Simulation summary

| compound | case | theory | remark | minimum harmonic wavenumber among the band's modes [cm^-1] | ω_harm (highest mode of the band) [cm^-1] | band position in the harmonic approximation with the electric vector perpendicular to the surface [cm^-1] | ω_harm (E ∥ surface) [cm^-1] |
|---|---|---|---|---|---|---|---|
| hydroxylated α-cristobalite SiO₂(101) (single silanols, 4.9 OH/nm²) | band of the bend of OH bonded to Ga (2 modes per cell) at the reacting site before the step Ga-O-H* + HfCl4 → Ga-O-HfCl3* + HCl (earlier: GaMe3 binds at O-H and loses Me as CH4, then H2O replaces the grafted group's Me with OH, releasing CH4 (twice)), cell area 1.6 nm² | r2SCAN+rVV10 | such values missed their lab check in r2SCAN+rVV10 | 879 | 891 | 879 | 887 |